Simulation summary

G0W0 from HSE06 with spin-orbit coupling predicts that indium tin telluride (In$_2$SnTe) in I$\bar{4}$2d (start: HSE06) has a G0W0 class margin of 0.17 eV and an E$_{inv}$ (G0W0, negative for inverted bands) of 0.17 eV.